[PET-OMat-S (machine-learned potential)] Zr4CrMn3 intermetallic (P4/mmm, #123): Voigt–Reuss–Hill shear modulus = 38.95 GPa, Hill-averaged Young's modulus = 105.6 GPa, elastic modulus C11 = 204.7 GPa, elastic modulus C12 = 79.13 GPa, elastic modulus C13 = 81.13 GPa, elastic modulus C33 = 207.3 GPa
[PET-OMat-S+D3(BJ) (machine-learned potential)] neptunium iodide NpI3 (P6_3/m, #176) (remark: not the ground state): Voigt–Reuss–Hill shear modulus = 13.83 GPa, Hill-averaged Young's modulus = 35.59 GPa, elastic modulus C11 = 38.93 GPa, elastic modulus C12 = 14.62 GPa, elastic modulus C13 = 27.33 GPa, elastic modulus C33 = 42.54 GPa
[PET-OMAD-S (machine-learned potential)] La3Zr3Pd8 intermetallic (R3, #146): Voigt–Reuss–Hill shear modulus = 11.08 GPa, Hill-averaged Young's modulus = 32.00 GPa, elastic modulus C11 = 111.5 GPa, elastic modulus C12 = 93.07 GPa, elastic modulus C13 = 73.70 GPa, elastic modulus C33 = 145.2 GPa
[SevenNet-l3i5 (machine-learned potential)] Hf2Re3Fe intermetallic (R-3m, #166): Voigt–Reuss–Hill shear modulus = 16.27 GPa, Hill-averaged Young's modulus = 47.66 GPa, elastic modulus C11 = 296.6 GPa, elastic modulus C12 = 249.8 GPa, elastic modulus C13 = 179.7 GPa, elastic modulus C33 = 243.7 GPa